{"formula": "Mg3Cd2Zn2O7 (magnesium cadmium zinc oxide)", "sg": "Cm", "case": "neutral Cd antisite on the Zn site (site 2 of 2), 42-atom supercell, referenced to the pure elements", "xc": "hybrid DFT (HSE06)", "remark": "doubtful: it includes the strain energy of another functional's geometry", "ΔEf [eV]": 1.21}
{"formula": "Zr3InC (zirconium indium carbide)", "sg": "C2/m", "case": "neutral Zr vacancy (14-fold site), 30-atom simulation cell", "xc": "DFT (r2SCAN)", "electronic density of states near the Fermi level (within about 0.4 eV) [states/eV per atom]": 0.555}
{"formula": "Cd4HgZnSe6 (cadmium mercury zinc selenide)", "sg": "P3m1", "xc": "hybrid DFT (HSE06)", "calculated largest gap near EF [eV]": 1.043, "calculated occupied-unoccupied gap [eV]": 1.043}
{"formula": "Nb-Pt compound NbPt", "sg": "Pmma", "case": "(100) face, slab thickness = 11.5 Å", "xc": "hybrid DFT (HSE06)", "work function Φ [eV]": 4.68}
{"formula": "In2Sb4Se4Te5", "sg": "Cm", "xc": "r2SCAN+D3(BJ)-ATM", "enthalpy of formation [eV/atom]": -0.28}
{"formula": "Fe-Co-Ni compound FeCoNi6", "sg": "Cmcm", "xc": "hybrid DFT (HSE06)", "remark": "doubtful: it includes the strain energy of another functional's geometry", "enthalpy of formation [eV/atom]": -0.15}
{"formula": "Pd-Au-Cu compound Pd5Au2Cu", "sg": "Pbam", "xc": "DFT-PBEsol", "electronic density of states near the Fermi level (within about 0.4 eV) [states/eV per atom]": 1.106}
{"formula": "Rh5Ge3 (rhodium germanide)", "sg": "Pbam", "xc": "hybrid DFT (HSE06)", "electronic density of states near the Fermi level (within about 0.4 eV) [states/eV per atom]": 0.397}